ordered ZnGa2.5Al0.5 in Pm by r2SCAN+rVV10 → net spin moment 0.00 μB/atom
Li9Sr2Cu2N5 in Cmmm by DFT-r2SCAN → calculated band-gap energy 0.28 eV
Hg3SiTe2F6 in P-3m1 by r2SCAN+D4 → calculated band-gap energy 2.83 eV
Na3Au in P63/mcm by DFT-r2SCAN → calculated band-gap energy 0.00 eV
Ag2MgSnS4 in P2/m by DFT-HSE06 → calculated band-gap energy 0.00 eV
BaBi4Te4 in P-3m1 by r2SCAN+rVV10 → V/N 36.5 Å³ per atom
Y2O2(CN2) in P63/mmc by DFT-r2SCAN → net spin moment 0.00 μB/atom
DyIr3B2 in P6/mmm by DFT-r2SCAN → minimum over directions of the r2SCAN phonon-limited resistivity ρ at 300 K 29.50 uOhm cm, resistivity ratio of the least conductive to the most conductive direction at the r2SCAN level 2.66, r2SCAN electron-phonon resistivity at 77 K in the Ziman approximation 10.58 uOhm cm, temperature coefficient of resistivity (TCR) due to electron-phonon scattering at 300 K, calculated with r2SCAN 0.356 % per K, τ_Drude (300 K, r2SCAN) 5.0 fs, r2SCAN plasma frequency 4.42 eV
CaZn in Cmcm by DFT-r2SCAN → lowest principal resistivity ρ_min at 300 K (phonon scattering only) 11.39 uOhm cm, maximum-to-minimum directional resistivity ratio 3.08, r2SCAN electron-phonon resistivity at 77 K in the Ziman approximation 3.45 uOhm cm, temperature coefficient of resistivity (TCR) due to electron-phonon scattering at 300 K, calculated with r2SCAN 0.35 % per K, τ_Drude (300 K, r2SCAN) 10.4 fs, r2SCAN plasma frequency 5.15 eV
LiSn6Te2 in P-3m1 by DFT-PBEsol → formation energy per atom -0.18 eV per atom
InBr3 in C2/m by r2SCAN+rVV10 → ρ 4.76 g/cm³, decomposition energy (negative if stable) -202 meV/atom, E_coh per atom 2.78 eV per atom [experiment: density = 4.74 g/cm³ (monoclinic), cohesive energy = 2.59 eV per atom (heats of formation)]
Sc2NF2 in P-3m1 by DFT-PBE → V/N 13.6 Å³ per atom
GaNH2 in P3m1 by HSE06 with spin-orbit coupling → valley splitting at the valence band maximum (HSE06) 0.000 meV
LaAgAl4Ge2 in R-3m by DFT-PBEsol → lowest principal resistivity ρ_min at 300 K (phonon scattering only) 14.32 uOhm cm, maximum-to-minimum directional resistivity ratio 4.47, ρ_ph(77 K) from Ziman's resistivity formula 2.82 uOhm cm, phonon-limited TCR at 300 K 0.37 % per K, electron mean free time in the Drude model at 300 K 18.3 fs, plasma frequency (PBEsol) 3.72 eV
MgPtAl2 in Fm-3m by DFT-r2SCAN → formation energy per atom -0.50 eV per atom
KLi2In2As3 in P-4m2 by DFT-HSE06 → calculated band-gap energy 0.91 eV
SrGaSbO in P63mc by r2SCAN with independent particles and r2SCAN's gap → IPA optical dielectric constant 8.42, polarization anisotropy of the absorption onset 1.28 eV
NbCO4 in Cmm2 by PBE, of the electrons alone, at long wavelengths → n 1.960, Δn 0.178
BaPb(CO3)2 in Pm by DD-r2SCANH with spin-orbit coupling → calculated band-gap energy 6.72 eV
Na2Cd3SnAs4 in Cm by r2SCAN+rVV10 → ρ 5.41 g/cm³, decomposition energy (negative if stable) 28 meV/atom, E_coh per atom 2.54 eV per atom, DOS at the Fermi level 0.07 per eV per atom
TlCuPdSe5 in P21/m by an optimally tuned hybrid (PBE-based, with a spin-orbit correction) → calculated direct–fundamental bandgap difference (optimally tuned hybrid functional) 0.14 eV
Na2Be(N3)N in Aea2 by DFT-r2SCAN → V/N 11.9 Å³ per atom
LiCaSb in P63/mmc by DFT-r2SCAN → formation energy per atom -1.08 eV per atom
Y2Mg2Zn in I4/mmm by DFT-r2SCAN → calculated band-gap energy 0.00 eV
NaInSnTe4 in I-4 by DFT-HSE06 → calculated minimum direct energy gap 1.97 eV
ZrI3 in P63/mcm by r2SCAN+D4 → formation energy per atom -1.12 eV per atom [experiment: formation enthalpy = -1.12 eV/atom (hexagonal)]
Ba2YAuO6 in Fm-3m by DFT-HSE06 → calculated minimum direct energy gap 3.39 eV
SrRhAl4Si2 in P4/mmm by DFT-r2SCAN → V/N 18.4 Å³ per atom
CsCuTe in P63/mmc by DD-r2SCANH with spin-orbit coupling → calculated band-gap energy 1.59 eV
KCuZrTe3 in Cmcm by DFT-HSE06 → calculated minimum direct energy gap 0.23 eV
HfN6 in P63/m by DFT-r2SCAN → V/N 13.6 Å³ per atom
Y4CI5 in C2/m by r2SCAN+rVV10 → signed spin polarisation of the current (majority +, minority −) 0.0 %, root-mean-square band velocity at E_F 2.56 10⁵ m/s, minimum plasma frequency over all directions 0.45 eV, ρλ product 56.5 10⁻¹⁶ Ω m², ρ_0λ along the optimal transport axis 26.9 10⁻¹⁶ Ω m², highest ρλ among the transport axes 387.0 10⁻¹⁶ Ω m²